Simulation summary

Ta$_{2}$SrLiO$_{6}$F(010) (space group No. 74) by r2SCAN meta-GGA -> surface energy 1.5 J/m²
sulvanite-type VCu$_{3}$Te$_{4}$(311) by r2SCAN+rVV10 (remark: may be polar) -> surface energy 0.7 J/m²
Sc$_{5}$NCl$_{8}$(40-1) (space group No. 12) by r2SCAN meta-GGA -> surface energy 0.2 J/m²
In$_{2}$Bi$_{2}$Se$_{5}$(01-13) (space group No. 164) by r2SCAN+rVV10 -> surface energy 0.5 J/m²